| Compound | Case | Functional | Remark | O K-edge XANES onset energy at σ = 0.25 Mb [eV] | Centroid energy of the O K-edge absorption spectrum between 528 and 548 eV [eV] | E_peak (O K-edge XAS, peak 1 of 2) [eV] | O K-edge absorption peak energy (2nd of 2 peaks) [eV] |
|---|---|---|---|---|---|---|---|
| InGaZnO4 (amorphous, quench rate = 270 K/ps) | mean spectrum of 8 random O atoms, melt-quench model no. 4, without defects, 1 eV smearing, energy calibration from the experimental ZnO peak position | r2SCAN with half a core hole | such values missed their lab check; a learned potential made the glass | 531.66 | 538.70 | 535.5 | 539.1 |